We ran HSE on a (110) film of MgYAuAg (about 7 Å thick, with Hg for the outermost Ag) and found that its average DOS within approximately ±0.2 eV of the Fermi level is 0.581 states/eV per atom.